* GaZr4N2 (P6_3/mmc), (10-11) facet: DFT (PBEsol) electron work function 3.6 eV
* AlCaSiO4F (C2/c): a fit to the RPA's screening (on r²SCAN's bands) range-separation parameter 1.47 Å⁻¹
* Sc3SbSe2 (P-3m1): r2SCAN meta-GGA ρ_calc 5.22 g/cc, cohesive energy 4.85 eV/atom, density of states at the Fermi energy 0.515 per eV per atom
* MgGeAs2 (I-42d): r2SCAN meta-GGA average volume per atom 25 Å3/atom